Computed values

Q: What does HSE12 give for Ag3AuAl4S2Te6 (P1, triclinic) (remark: doubtful: it includes the strain energy of another functional's geometry)?
A: The energy of mixing from Ag2Al2STe3 and Au2Al2STe3 in the P1 structure is 2.721 meV/atom.